## Cu3Ni (Fm-3m), constrained to the Cu3Al lattice
LDA results
calculated band gap: 0.00 eV
experiment: unstrained Cu0.75Ni0.25 (alloy, Fm-3m): band gap 0 eV (metallic, no gap)